Calculated properties

transition-state theory on r²SCAN+rVV10 run on amorphous Si₃N₄ surface with 4.3 NH₂ nm⁻² and 4.3 NH nm⁻², reaction N-H* + Ru(EtCp)2 → N-Ru(EtCp)* + EtCpH (Ru(EtCp)2 = bis(ethylcyclopentadienyl)ruthenium), at a gas pressure of 10 Pa, in a 1.16 nm² simulation cell (remark: this method missed its lab check on sticking probabilities; a higher saddle may lie on the way; a lower path may exist; crowded by its periodic images; its edge-sharing tetrahedra may be unusually reactive; one patch of a glass that a learned potential made; the slab has a lower form) finished: E_a(from adsorbed state, 250 °C) in the Arrhenius rate law = 2.39 eV, log10 of the prefactor of the reaction from the adsorbed state in s⁻¹ at 250 °C = 12.3, log10[k(250 °C)/s⁻¹] for the adsorbed precursor state reacting = -10.8
r²SCAN+rVV10 run on a free-standing (010) film of 6 cation layers cut from antipolar orthorhombic (Pbca) HfO2, indexed on a 10.0 × 5.2 × 5.0 Å cell, with 2 H2O taken up on each face per 50 Å² cell (remark: not checked against measurements; sensitive to the arrangement of H) finished: absolute vacuum-level difference between the two surfaces = 0.01 eV, IE shift vs. bare film (from bulk E_v, avg. of both faces) = -2.08 eV
harmonic transition-state theory on rev-vdW-DF2 run on the reaction Mo(C6H6)(CO)3* → Mo(cyclo[CCHCHCHCHCH])(CO)3* + H* on Mo(110) (remark: this method missed its lab check on barriers; it probably has a faster way to split) finished: log10 of the forward rate coefficient in s⁻¹ at 200 °C = 4.6, log10 of the forward rate coefficient in s⁻¹ at 300 °C = 6.4, log10 of the forward rate coefficient in s⁻¹ at 400 °C = 7.7, log10 of the reverse rate constant in s⁻¹ at 300 °C, per site at unit coverages = 1.7, log10 of the reactive sticking probability at 300 °C = 0.0
DFT-PBEsol run on Sb in place of Cu at a Σ5 symmetric tilt grain boundary in FCC Cu (boundary plane (210), tilt axis [001]), 1 Sb atom per 0.14 nm² of GB, loaded normal to the GB at 0 K, lateral dimensions fixed, 30-site bicrystal, minimum width 3.6 Å, GB spacing 12 Å, strain relative to the clean bicrystal length, tension positive (remark: not fully relaxed) finished: stress along the loading direction at 21% strain = 9.1 GPa